First-principles data

At the RPBE level, Ti solute atom at the Σ3 (111) symmetric tilt grain boundary about [1-10] in fcc Ir (one solute atom per 0.77 nm²) (remark: the same calculation in r2SCAN missed its lab check) shows a segregation energy at the most stable site, relative to a substitutional site in bulk Ir (negative = favorable segregation) of -0.12 eV.